Formula	Case	Theory	Remark	Calculated desorption energy [eV]
H/GaN(0001)	reaction H* → H(g) (desorption of a radical) at a surface Ga atom, three out of four top-layer atoms carry H, 1.05 nm² simulation cell	r²SCAN+rVV10	not checked against measurements	3.57